* triclinic C22H18CuLu2N2O18(01-1) in P-1, No. 2, H (out of CH) termination above 3 H (out of CH4), C, CH (out of CH4), C (out of CH) and H, from the bulk band edges: DFT-HSE06 conduction band minimum below the vacuum level 2.31 eV
* Ge5Te4Se in C2/m, (11-1) surface, ending in half a plane of Ge over Te, Ge and Se, from the bulk band edges: DFT-HSE06 conduction band minimum below the vacuum level 3.96 eV
* tetragonal CZGeSe(102) in I-4, No. 82, Cu2ZnGeSe4 termination above Cu2ZnGeSe4, from the bulk band edges: DFT-r2SCAN conduction band minimum below the vacuum level 4.99 eV
* orthorhombic dibarium silicate(101) in Pnma, No. 62, 2 O termination above Ba, from the bulk band edges: DFT-r2SCAN conduction band minimum below the vacuum level -0.27 eV
* triclinic SrCaCo(PO4)2(001) in P-1, No. 2, Co termination above O, from the bulk band edges: DFT-HSE06 conduction band minimum below the vacuum level 1.30 eV
* monoclinic barium tin sulfide (BaSnS2) in P2_1/c, No. 14, (001) surface plane, S termination above Sn, from the bulk band edges: r2SCAN+rVV10 conduction band minimum below the vacuum level 2.44 eV
* orthorhombic barium hydroxide iodide(001) in Pnma, No. 62, I termination above H, from the bulk band edges: DFT-HSE06 conduction band minimum below the vacuum level 1.47 eV
* monoclinic Sr4Te3S(010) in P2/c, No. 13, Sr2TeS termination above 2 Sr, from the bulk band edges: r2SCAN+rVV10 conduction band minimum below the vacuum level 2.34 eV
* double perovskite Ba2NiMoO6(100) in Fm-3m, No. 225, NiMoO4 termination above O, from the bulk band edges: r2SCAN+U conduction band minimum below the vacuum level 4.18 eV
* kesterite Cu2BeSnSe4(102), a half-occupied layer of Se termination above Cu2BeSnSe, from the bulk band edges: DFT-r2SCAN conduction band minimum below the vacuum level 4.94 eV
* orthorhombic BaCoOS(010) in Cmcm, No. 63, S termination above Ba, from the bulk band edges: DFT-HSE06 conduction band minimum below the vacuum level 2.85 eV
* triclinic C14H18O12S2Zn(021) in P-1, No. 2, H (out of C2HO3) termination above H (out of 3 H), O, 3 H, 2 H (out of 3 H), C2O3 (out of C2HO3) and C2HO, from the bulk band edges: DFT-HSE06 conduction band minimum below the vacuum level 2.85 eV
* trigonal scandium aluminum fluoride (ScAl2F9) in P-3m1, No. 164, (01-11) surface plane, a half-occupied layer of F termination above F and ScAl2F6, from the bulk band edges: DFT-HSE06 conduction band minimum below the vacuum level 3.19 eV
* rhombohedral dilithium tetrafluoroberyllate(21-31) in R-3, No. 148, Li termination above Li and 3 F, from the bulk band edges: DFT-r2SCAN conduction band minimum below the vacuum level 0.57 eV
* orthorhombic barium lanthanum aluminum telluride (Ba2LaAlTe5) in Cmc2_1, No. 36, (100) surface plane, a half-occupied layer of Ba2LaAlTe5 termination above Ba2LaAlTe5, from the bulk band edges: DFT-HSE06 conduction band minimum below the vacuum level 3.24 eV
* tetragonal cuprous azide(100) in I4_1/amd, No. 141, CuN3 termination above N, from the bulk band edges: DFT-HSE06 conduction band minimum below the vacuum level 3.10 eV
* rhombohedral tribarium diarsenate(10-11) in R-3m, No. 166, a half-occupied layer of Ba termination above Ba and O, from the bulk band edges: DFT-r2SCAN conduction band minimum below the vacuum level -0.35 eV
* tetragonal Bi2OS2(100) in P4/nmm, No. 129, Bi2OS2 termination above Bi2OS2, from the bulk band edges: DFT-HSE06 conduction band minimum below the vacuum level 3.99 eV
* hexagonal lanthanum copper tin selenide (La3CuSnSe7) in P6_3, No. 173, (10-10) surface plane, a half-occupied layer of Cu termination above Se, from the bulk band edges: DFT-HSE06 conduction band minimum below the vacuum level 3.53 eV
* orthorhombic Al5O3N3(010) in Pmm2, No. 25, AlN termination above O, from the bulk band edges: DFT-r2SCAN conduction band minimum below the vacuum level 1.53 eV
* Nd2NCl3 in Pbcn, (100) surface, ending in Cl over Nd, from the bulk band edges: DFT-HSE06 (remark: 4f levels left out) conduction band minimum below the vacuum level 2.91 eV
* TmVO4 in I41/amd, (110) surface, ending in 2 O over TmV, from the bulk band edges: DFT-r2SCAN (remark: 4f levels left out) conduction band minimum below the vacuum level 4.97 eV
* rhombohedral strontium rhodium oxide (Sr4RhO6) in R-3c, No. 167, (02-21) surface plane, O termination above Sr2O (out of Sr2O2) and O, from the bulk band edges: DFT-r2SCAN conduction band minimum below the vacuum level 2.97 eV
* monoclinic Cu2ZnSiTe2S2(001) in C2, No. 5, a half-occupied layer of Zn termination above Te, from the bulk band edges: DFT-r2SCAN conduction band minimum below the vacuum level 3.95 eV